First-principles data

Si(100)-(2×1):H with one H bonded to each Si of every dimer, band of the C-H stretch of CH2 bonded to C and N (the lower in wavenumber of 2 such; 2 modes per cell) at the reacting site after the step Si-H* + Hf(NEtMe)4 → Si-Hf(NEtMe)3* + HNEtMe, simulation cell of 1.2 nm² by r2SCAN+rVV10 (remark: not checked against measurements; this method's intensities are noisy on Si and Ge, and weak ones by twofold or more; the product may have lower forms) => infrared intensity (per cell, field normal to the surface) 44 km/mol
SiO2(101) (α-cristobalite, 4.9 single silanols/nm²), band of the O-H stretch of hydrogen-bonded OH bonded to Si (one mode per cell) at the reacting site after the step O-HfCl3* + N2H4 → O-HfCl2(NHNH2)* + HCl (earlier: HfCl4 binds at O-H and loses Cl as HCl), simulation cell of 1.6 nm² by r2SCAN+rVV10 (remark: not checked against measurements; the product may have lower forms) => infrared intensity (per cell, field normal to the surface) 230 km/mol
β-Si3N4(0001) with 6.0 NH2/nm² and 6.0 NH/nm², band of the umbrella of CH3 bonded to N (3 modes per cell) at the reacting site after the step N-H* + Hf(NEtMe)4 → N-Hf(NEtMe)3* + HNEtMe, simulation cell of 1.5 nm² by DFT (PBEsol) (remark: not checked against measurements; the product may have lower forms; rough, from few k-points) => infrared intensity (per cell, summed over both in-plane directions) 11 km/mol